compound & system & method & remark & BE(Al 2p3/2) relative to the Fermi edge with single-line experimental calibration [eV] & XPS chemical shift of Al 2p3/2 from the substrate component [eV] \\
\hline
pristine Al(111) & surface Al atom (bonded to 7 Al, and to C of the adsorbate; 0.4 Å above the adsorbate-free surface's top heavy atom) beside intact adsorbed CoCp(CO)2, adsorbate coverage of 0.91 per nm² & RPBE ΔSCF on r2SCAN+rVV10 geometries & its lab check passed, but had no case like this; partly dissociated, with a bond stretched by over 18% & 72.71 & 0.07 \\